GGA-PBEsol predicts that TiVSiGe (Pmmn) (1 + 1 superlattice) has a formation energy per atom of -0.4 eV/atom.
PBE+D3(BJ) predicts that an isolated sheet of Bi1 Sb1 Se1 Te2 (parallel-stacked bilayer, Te on top of Se) (remark: doubtful) has an electron affinity of 4.5 eV.
GGA-PBEsol gives cubic Mg3 P4 Sb2 (P4̄3m) a volume of 25 Å3/atom.
r²SCAN+rVV10 predicts that orthorhombic C4 La1 Ni2 Y1 (Pmm2) (1/1 superlattice) has a volume of 13 Å3/atom.
PET-OMat-S (machine-learned potential) gives monoclinic Ni1 Pd1 Te4 (P2/m) a volume of 24 Å3/atom.
LAK predicts that monoclinic Al2 Co1 Pt1 (P2₁) has a net magnetic moment μ of 0.3 Bohr magnetons per atom.
LDA predicts that monoclinic S1 Se1 W1 (Cm) (remark: doubtful: it includes the strain energy of another functional's geometry) has a formation energy per atom of -0.8 eV/atom.
PBEsol+D3(BJ) predicts that Cd2ZnHgS2Se2 (Pm) (2 + 2 superlattice) (remark: doubtful: the gap is so narrow that the bands may be crossed or inverted) has a calculated band gap of 0.1 eV.